Crystal; Symmetry; Case; Functional; Remark; Result
BeY2CaO5; Pnma; -; r2SCAN; -; average volume per atom 11 A^3/atom
Sn2Co21B6; Fm-3m; -; r2SCAN; -; calculated band gap 0.0 eV
Ta2Ti4C5; C2; without spin polarization; r2SCAN; -; "crystal density 8.11 g/cm^3; cohesive energy of the solid 7.56 eV per atom; total DOS at the Fermi energy 0.349 per eV per atom"
Ti2Ta3B6; Cmmm; -; PBEsol; -; average volume per atom 10 A^3/atom
SnIn2ZnP4; I-4; -; r2SCAN; -; ε_∞ (r2SCAN) 10.05
Tl2SnSe5; I4/mcm; -; r2SCAN+rVV10; -; net magnetization 0.0 μB per atom
CoNb4Si(111) surface; P4/mcc; without spin polarization; r2SCAN; -; surface energy γ 2.7 J m⁻²
ordered MgTe0.75Se0.25; Pmn2_1; -; r2SCAN; -; net magnetization 0.0 μB per atom
Ba2CeMnO5; Pnma; -; r2SCAN+U; -; net magnetization 0.0 μB per atom
epsilon carbide (Fe3C); -; (11-22) face; r2SCAN; -; surface energy γ 2.2 J m⁻²
orthorhombic europium manganite; -; -; r2SCAN; the magnetic order is undecided; "maximum local moment m_max 6.27 μ_B; magnetic polarization J 0.59 T; magnitude of the spin polarization at the Fermi level 77 %; E(lowest non-FM order) − E(FM) -4 meV per magnetic atom"
NaKSO4; P3m1; -; r2SCAN; -; E_f -2.0 eV per atom